Simulation summary

compound & case & functional & remark & log10(net TOF / s⁻¹) at 150 °C, without competing reactions & log10(net TOF / s⁻¹) at 250 °C, without competing reactions & log10(net TOF / s⁻¹) at 350 °C, without competing reactions & log10(net TOF / s⁻¹) at 450 °C, without competing reactions \\
\hline
a-SiO$_{2}$ slab with 4.1 surface OH per nm² & reaction O-H* + SiMe3(NEt2) → O-SiMe3* + HNEt2 (SiMe3(NEt2) = (diethylamino)trimethylsilane), lateral cell area 1.45 nm², under 10 Pa of gas & transition-state theory on optB88-vdW//r²SCAN+rVV10 & r2SCAN+rVV10 missed its lab check on sticking probabilities; one patch of a glass that a learned potential made; the adsorbed and transition states count from slightly different forms of the surface; the reference surface relaxed to a lower form; the slab has a lower form & 4.3 & 3.9 & 3.0 & 2.2 \\